Computed values

When CuHf₂Si₄ in Cmcm is calculated with r2SCAN, the elastic constant (C44) is 120 GPa, the elastic constant (C55) is 128 GPa and the elastic constant (C66) is 119 GPa.